LaBi2O4I (P4/mmm) by r²SCAN+rVV10 → theoretical density 8.05 g cm⁻³, cohesive energy of the solid 4.88 eV atom⁻¹
monoclinic TiH2Se3 (P2_1, #4), element: Se by r²SCAN, with a core hole → average Se 3d5/2 core-electron binding energy (CEBE) in the core-hole approach 53.98 eV, maximum Se 3d5/2 BE difference between sites 2.11 eV